First-principles data

With N12-SX, we obtain for a vanadium atom occupying a Ti lattice site (site 3 of 3) in HfMg₂O₁₀Ti₃ (Cm) (16.7% V) a calculated largest energy gap near the Fermi level of 3.432 eV, a calculated E_LUMO − E_HOMO of 3.432 eV, a total magnetization of the cell of 1 μ_B and a largest atomic spin magnetic moment of 0.937 μ_B.
Calculations on the Ag₃Co₂Cu (11-20) surface (P3m1) (8.1 Å film) with HSE12s (remark: doubtful: the cells may be in different spin or electronic states, so their differences needn't come from the stated change) yield a work function φ of 4.06 eV.
With r2SCAN, we obtain for FePd₉Sn₂ (P4/mmm) a N(E) within ~0.4 eV of EF of 0.529 states/eV per atom, a spin polarization ratio near the Fermi energy of -15.46 % and a largest atomic spin magnetic moment of 3.650 μ_B.
Calculations on Co₅Cu₂ (P3m1) with r2SCAN yield a N(E) within ~0.4 eV of EF of 0.665 states/eV per atom, a spin polarization ratio near the Fermi energy of -59.90 % and a largest atomic spin magnetic moment of 1.803 μ_B.
Calculations on the Co₄Ge₆Hf (001) surface (I-42m) (4.3 Å film) with r2SCAN yield a work function φ of 5.06 eV.
With vdW-DF, we obtain for a Zr atom occupying a Ca lattice site in AgCa₂Cu₃Sn₄ (C222) (1 in 6) a N(E) within ~0.4 eV of EF of 0.369 states/eV per atom.
Calculations on KNaSrCaBr6 (R3) with PET-OMAD-S (machine-learned potential) yield a θD^el of 147.2 K.
With r2SCAN, we obtain for the CaF₆W (001) surface (Fm-3m) (12.6 Å film) a specific surface energy of 0.27 J m-2.
With HSEsol, we obtain for the AlAs₃Ga₃Sb (11-20) surface (R3m) (6.1 Å film) a conduction band minimum below the vacuum level of 4.73 eV.
With PET-MAD-S 1.6 (machine-learned potential), we obtain for a neutral Ca vacancy in CaPdAu (C2/m) (36-atom cell, from the pure elements) a defect formation energy of 1.41 eV.
With SevenNet-l3i5 (machine-learned potential), we obtain for a 2D form of S₃TaTeW (Cm) (1 layer) (remark: doubtful: it includes the strain energy of another functional's geometry) an enthalpy of formation of -0.73 eV/atom.
With r2SCAN, we obtain for Cd₈SSe₇ (P3m1) a lattice parameter along the a axis of 4.318 angstrom and a cell parameter along the c axis of 28.16 angstrom.
Calculations on a Fe atom occupying a Cu lattice site in AgCu₂PS₄ (Pmn2₁) (1 in 8) with r2SCAN yield a total magnetization of the cell of 3 μ_B and a largest atomic spin magnetic moment of 2.753 μ_B.
With rev-vdW-DF2, we obtain for a sheet of Pb5SnSe6 (Amm2) (2 layers) (remark: doubtful) an ionization potential of 4.38 eV.
With HSE06, we obtain for AgLa₂Mg₄Pt (Amm2) a N(E) within ~0.4 eV of EF of 0.486 states/eV per atom.
Calculations on the CuIrMg₃ (110) surface (Cmcm) (8.6 Å film) with r2SCAN yield a work function φ of 3.52 eV.
Calculations on the neutral H interstitial in AlZn₇ (C2/m) (32-atom cell) with MS-PBEl (remark: doubtful) yield a N(E) within ~0.4 eV of EF of 0.304 states/eV per atom.
With r2SCAN+SOC, we obtain for the (010) surface of TaSn2 (Fddd) (9.8 Å film) a N(E) within ~0.2 eV of EF of 0.555 states/eV per atom.
Calculations on a 2D form of IrNiSe₄ (C2/m) (1 layer) with HSE06+D3(BJ) yield a N(E) within ~0.2 eV of EF of 0.233 states/eV per atom.
Calculations on the As₂HgK₂Na₂ (11-20) surface (R-3m) (13.3 Å film) with WC yield a conduction band minimum below the vacuum level of 2.73 eV.
With HSE06, we obtain for a neutral Sb vacancy (next to 2 Al, 2 Ga and 4 Sb) in AlGa₃N₂Sb₂ (P1) (32-atom cell, from the pure elements) (remark: doubtful: it includes the strain energy of another functional's geometry) a defect formation energy of 0.88 eV.
With r2SCAN, we obtain for a neutral O vacancy (next to 2 Ta and 1 V) in VTaO4 (I41md) (36-atom cell, from the pure elements) a defect formation energy of 6.25 eV.
With rSCAN, we obtain for a Br atom occupying a Te lattice site (3-fold site) in AsTe₂ (C2/m) (1 in 24) (remark: doubtful: it includes the strain energy of another functional's geometry) a ΔE_sub of -0.90 eV.
With optB88-vdW, we obtain for a 2D form of Pt₂Se₅TeZr (Cm) (1 layer) (remark: doubtful: it includes the strain energy of another functional's geometry) an enthalpy of formation of -0.50 eV/atom.